Computed values

Formula & Symmetry & Theory & Remark & Result \\
\hline
CuRhS2 & No. 166 & r²SCAN & has imaginary modes & wavenumber of the most imaginary phonon mode -32 cm^-1; high-frequency edge of the phonon DOS 456 cm^-1 \\
PbS2 & No. 58 & r2SCAN+rVV10 & has imaginary modes & wavenumber of the most imaginary phonon mode -69 cm^-1; high-frequency edge of the phonon DOS 490 cm^-1 \\
La2CuTiO6 & No. 14 & r²SCAN & has imaginary modes & wavenumber of the most imaginary phonon mode -147 cm^-1; high-frequency edge of the phonon DOS 692 cm^-1 \\
BiTeO4 & No. 15 & r²SCAN & has imaginary modes & wavenumber of the most imaginary phonon mode -614 cm^-1 \\
BaPtV2O8 & No. 12 & r²SCAN & has imaginary modes & wavenumber of the most imaginary phonon mode -39 cm^-1; high-frequency edge of the phonon DOS 988 cm^-1 \\
RuSbTe & No. 31 & r²SCAN & has imaginary modes & wavenumber of the most imaginary phonon mode -202 cm^-1; high-frequency edge of the phonon DOS 226 cm^-1 \\
TmAl3C3 & No. 194 & r²SCAN & has imaginary modes & wavenumber of the most imaginary phonon mode -91 cm^-1; high-frequency edge of the phonon DOS 849 cm^-1 \\
Cu3SnF8 & C222 & r²SCAN & has imaginary modes & wavenumber of the most imaginary phonon mode -106 cm^-1 \\
ZrSn(PO4)2 & C2/m & r²SCAN & has imaginary modes & wavenumber of the most imaginary phonon mode -104 cm^-1; high-frequency edge of the phonon DOS 1185 cm^-1 \\
Sn4GeSe5 & No. 79 & r2SCAN+rVV10 & has imaginary modes & wavenumber of the most imaginary phonon mode -32 cm^-1; high-frequency edge of the phonon DOS 187 cm^-1; highest Γ-point LO phonon wavenumber 170 cm^-1 \\
K2NaTlF6 & Fm-3m & r²SCAN & has imaginary modes & wavenumber of the most imaginary phonon mode -91 cm^-1; high-frequency edge of the phonon DOS 516 cm^-1 \\
LiTaO3 & No. 167 & r²SCAN & has imaginary modes & wavenumber of the most imaginary phonon mode -172 cm^-1; high-frequency edge of the phonon DOS 917 cm^-1 \\
Ba2YGeS5 & Cmc21 & r2SCAN+rVV10 & has imaginary modes & wavenumber of the most imaginary phonon mode -288 cm^-1; high-frequency edge of the phonon DOS 364 cm^-1 \\
BaWF7 & P21/m & r2SCAN+U & has imaginary modes & wavenumber of the most imaginary phonon mode -85 cm^-1; high-frequency edge of the phonon DOS 655 cm^-1; highest Γ-point LO phonon wavenumber 655 cm^-1 \\
NiRh2O4 & I41/amd & r2SCAN+U & has imaginary modes & wavenumber of the most imaginary phonon mode -83 cm^-1; high-frequency edge of the phonon DOS 620 cm^-1 \\
Ca2LaAgSe4 & P2/m & r2SCAN+rVV10 & has imaginary modes & wavenumber of the most imaginary phonon mode -9 cm^-1; high-frequency edge of the phonon DOS 265 cm^-1; highest Γ-point LO phonon wavenumber 265 cm^-1 \\